DFT results

We ran RPBE on the asymmetric 24.7° tilt grain boundary about [110], (-6 6 5)/(-7 7 1) in bcc Mo (remark: not checked against measurements) and found that its grain boundary energy (γgb) is 1.86 J/m^2. We ran r²SCAN+rVV10 on WF6 adsorbed on α-cristobalite SiO2(101) with 4.9 F per nm² (coverage 0.61 per nm², intact) (remark: not checked against measurements) and found that its binding energy to the surface (negative if bound) is -0.33 eV. We ran RPBE on B2 TiRh (remark: not checked against measurements; the phonons aren't converged; the lattice has imaginary phonons at 295 K in one or more functionals) and found that its product of bulk resistivity and electron mean free path, ρ₀λ, for constant mean free path is 5.51 ×10⁻¹⁶ Ω m². When an isolated neutral Ne–K atom pair (lowest electronic state found, relative to the separated-atom limit) is calculated with scalar-relativistic CCSD(T) (remark: not checked against measurements), the V(r = 2.6 Å) is 0.151 eV, the V(r = 2.8 Å) is 0.098 eV and the V(r = 3 Å) is 0.070 eV. We ran LDA on r²SCAN+rVV10 geometries on a T-phase (P4mm) PbTiO3 (001) layer between two grounded V (001) contacts (17 cation layers, TiO2-terminated, bcc V strained to match the film, abrupt interfaces, single domain) (remark: the same calculation in r2SCAN+rVV10 missed its lab check; the electrode is strained by up to 7.9%; sensitive to the k-mesh; carriers spilled into the film in r2SCAN+rVV10, so barriers and fields reflect a pinned band edge, not the interface; includes any change in the interface's bonding) and found that its electron barrier with polarization pointing away from the electrode minus that with it pointing toward the electrode is 0.31 eV. We ran HSE06 ΔSCF on r²SCAN+rVV10 geometries on an N atom (in F4H3MoN2; bonded to 2 H and N; donating an H bond to F) of the adsorbed product of the step N-MoF5* + N2H4 → N-MoF4(NHNH2)* + HF (earlier: MoF6 binds at N-H and loses F as HF) on β-Si3N4 (0001) with surface densities of 6.0 nm⁻² for NH2 and 6.0 nm⁻² for NH (0.67 nm⁻² coverage) (remark: not checked against measurements; the product may have lower forms) and found that its N 1s binding energy minus that of N bonded to 2 H and N in gaseous N2H4 is -2.39 eV. When SiH3F/RuSi(110) (CsCl-type, Ru/Si-terminated) is calculated with rev-vdW-DF2 (remark: some starts fell apart, so it may be short-lived), the vibrational zero-point energy change accompanying adsorption is -0.01 eV, the net QTAIM charge on the adsorbate is 0.05 e, the adsorption-induced work function shift Δφ for a surface area of 0.97 nm² per adsorbate is 0.05 eV and the highest harmonic vibrational frequency of the adsorbate is 2169 cm⁻¹. When the reaction CH2NH2* → CHNH2* + H* on Al-terminated θ-CuAl2(001) is calculated with rev-vdW-DF2 (remark: this method missed its lab check), the forward barrier Ea,fwd, referenced to the adsorbed reactant is 1.45 eV. When Ir self-interstitial diffusion along the Σ3 (111)[1-10] symmetric tilt GB in CsCl-type IrAl is calculated with DFT (PBEsol) (remark: not checked against measurements), the activation energy for migration along [1-10] is 2.82 eV, the activation energy for migration along [11-2] is 2.82 eV, the lowest-direction migration energy relative to bulk is 2.20 eV and the migration barrier in the easiest direction minus the bulk's, plus the segregation energy is -6.33 eV. We ran HSE06 on r²SCAN+rVV10 geometries on wurtzite AlN with B on 20.8% of the cation sites (stress-free, one quasi-random Al38B10N48 cell, lowest unconstrained path found for polarization reversal in 48 formula units) and found that its calculated energy gap (at the transition state) is 5.3 eV. We ran rev-vdW-DF2 on r²SCAN+rVV10 geometries on the reaction Al-O + H2 → Al-H + H-O of one molecule with one Al-O bond in Al2O3 with an amorphous structure (average of 3 typical bonds) (remark: barely checked against measurements; a learned potential made the glass; probably about 0.2 eV too low, to judge by coupled cluster on molecules; the search is unsure in glasses with a metal; many such bonds gave no path; at some sites the attacked bond doesn't fully break; at some sites a higher saddle may lie on the way) and found that its relative TS energy ΔETS (w.r.t. the gas-phase reactant and guest-free glass) is 2.75 eV. When an extra Li atom in hydrogenated amorphous silicon carbonitride (SiCN:H) with 39% H (charge +1, mean over cells' lowest sites) is calculated with r2SCAN meta-GGA (remark: this method missed its lab check; the glass is a bond-switching model), the first-neighbour distance of the Li atom is 2.00 angstrom. When a freestanding HfO2 membrane with (112) faces and 8 cation layers, derived from the tetragonal P42/nmc polymorph (clean surfaces, biaxial strain ε = +3%, indices of the 3.6 × 3.6 × 5.2 Å bulk cell) is calculated with r²SCAN+rVV10 (remark: this method missed its lab check; the film left that phase as it relaxed, and what it became depends on the search), the cation layer 1–2 spacing change vs. bulk (layer 1 at surface, avg. of both sides) is 34.7 %, the cation layer 2–3 spacing change vs. bulk (layer 1 at surface, avg. of both sides) is -22.2 %, the cation layer 3–4 spacing change vs. bulk (layer 1 at surface, avg. of both sides) is 35.3 % and the cation layer 4–5 spacing change vs. bulk (layer 1 at surface, avg. of both sides) is -21.1 %. We ran r²SCAN+rVV10 on the reaction Ru(EtCp)2 → C14H17Ru* + H* (by C-H scission, on the surface's metal atoms; Ru(EtCp)2 = bis(ethylcyclopentadienyl)ruthenium) at a full inhibitor layer of isopropanol (bound by iPrOH → C3H7O* + ½ H2; 5.0 per nm²), less one molecule per cell, on clean TiN(100) (1.78 nm² surface unit cell) and found that its TS bond length of the reacting C–H pair is 1.74 angstrom, its TS bond length of the reacting H–Ti pair is 2.07 angstrom and its TS bond length of the reacting C–Ti pair is 2.27 angstrom. We ran r2SCAN meta-GGA on an O atom (bonded to 2 Ga and 1 Zn; 3.03 Å from the defect) at interstitial H (charge -1; as H on metal; nearest metals In at 1.7 Å, Ga at 2.8 Å, Ga at 3.5 Å and Zn at 3.7 Å) in underdense amorphous InGaZnO4 of density 4.75 g/cm³ (remark: not checked against measurements; a learned potential made the glass; usually not the lowest form at this charge; without the cell's charged background, about 0.2 eV higher per unit of positive charge; with the core hole its sign may differ) and found that its initial-state O 1s binding energy relative to the average for oxygen in the defect-free film is 0.33 eV and its O 1s binding energy shift without final-state effects, relative to the same atom in the absence of the defect is -0.15 eV. We ran CCSD(T)//ωB97X-D3(BJ) on the gas-phase dissociative ionization e⁻ + GeMe2Cl2 → GeMeCl2⁺ + CH3 + 2 e⁻ (remark: not checked against measurements) and found that its Eth (thermochemical, 0 K) is 11.09 eV.